DFT results

CrVO4-type InPO4 (Cmcm), at 600 K | r²SCAN | upper cut-off frequency enclosing 50% of the integrated spectral thermal conductivity κ(ω): 65 cm-1 | upper cut-off frequency enclosing 90% of the integrated spectral thermal conductivity κ(ω): 194 cm-1
SrZnOTe (P6₃mc), temperature: 300 K | r²SCAN | intragranular κ_lat along the a axis (grain size 100 nm): 4.1 W m-1 K-1 | phonon thermal conductivity in the b direction inside one 100 nm grain: 4.1 W m-1 K-1 | c-axis lattice thermal conductivity of a single 100 nm grain: 1.6 W m-1 K-1
Rb2S3 (Cmc21), at 300 K | r²SCAN+rVV10 | median mean free path (MFP) of heat-conducting phonons: 14 nm | median v_g (heat carriers): 1.7 km s⁻¹ | τ_median of heat-conducting phonons: 7.1 ps
Ca2P2Se6 (P21/c) | r²SCAN | static ε_r: 11.3
barium zinc manganese selenide BaZnMnSe₃ (Cmcm) | r²SCAN+rVV10 | square root of the per-axis mean-square displacement (MSD) of Ba at 298 K: 0.118 Å | square root of the per-axis mean-square displacement (MSD) of Zn at 298 K: 0.108 Å | square root of the per-axis mean-square displacement (MSD) of Mn at 298 K: 0.126 Å | square root of the per-axis mean-square displacement (MSD) of Se at 298 K: 0.105 Å
CdSbP (C2) | r²SCAN+rVV10 | E_nonpolar − E_polar: 291 meV atom⁻¹
yttrium platinum arsenide YPtAs (P6₃/mmc) | r²SCAN (remark: without LO-TO splitting) | highest Γ-point phonon frequency: 217 cm-1
aluminium nitride (AlN) (P4₂/mnm), temperature: 600 K | r²SCAN | frequency below which phonons contribute 50% of κ_L in 100 nm grains: 247 cm-1 | frequency below which phonons contribute 90% of κ_L in 100 nm grains: 450 cm-1